crystal; space group; system; theory; remark; formation energy [eV]
RuFeIr4; Pmmm; neutral Ru vacancy, 36-atom cell, from the pure elements; DFT (PBEsol); -; 2.3
Sn2AgLa5; I4/mmm, #139; neutral La-on-Sn antisite defect (LaSn), 32-atom cell, from the pure elements; DFT-LDA; doubtful: it includes the strain energy of another functional's geometry; 2.2
SnSi3C2Ge2; P3m1, #156; neutral C monovacancy (VC) (site 1 of 4), 48-atom cell, from the pure elements; r²SCAN+D3(BJ); -; 0.6
ScSbO4; I41md; neutral Sc-on-Sb antisite, 24-atom cell, from the pure elements; PET-OMat-S (machine-learned potential); -; -1.8
AlGa2NiRh2Hf3; Cm, #8; neutral Hf monovacancy (VHf) (site 2 of 2), 27-atom cell, from the pure elements; SG4; doubtful: it includes the strain energy of another functional's geometry; 3.9
Cr2La2C3; C2/m, #12; neutral N at an interstitial site (N_i), 28-atom cell, from the pure elements; HSE06 hybrid DFT; doubtful: it includes the strain energy of another functional's geometry; -0.5
PdSrTe; P6_3/mmc, #194; neutral Pd monovacancy (VPd), 24-atom cell, from the pure elements; HSE06 hybrid DFT; doubtful: it includes the strain energy of another functional's geometry; 0.5
GaAl5N4P2; P3m1; neutral Al-on-P antisite (next to 4 Al), 36-atom cell, from the pure elements; TM; doubtful: it includes the strain energy of another functional's geometry; 2.3